{"formula": "InAlP2 (P-4m2) with O on 6.25% of the P sites (1.4×10²¹ cm⁻³)", "case": "ordered alloy, periodic array of neutral dopants, at the undoped r2SCAN lattice, no spin-orbit coupling", "xc": "TASK on r²SCAN geometries", "remark": "not checked against measurements", "computed E − E_VBM of the second-lowest majority-spin impurity band in the gap, band average [eV]": 2.25, "computed minimum energy of the second-lowest majority-spin defect band within the gap, measured from the valence-band edge [eV]": 2.13, "computed E_top − E_VBM of the second-lowest majority-spin impurity band in the gap [eV]": 2.42, "occupation of the second majority-spin in-gap impurity band counted up from the lowest [%]": 0.0, "fraction of the second-lowest majority-spin impurity band in the gap localized on O [%]": 4, "share of the second-lowest majority-spin intragap impurity band carried by the host atoms adjacent to the O dopant [%]": 47}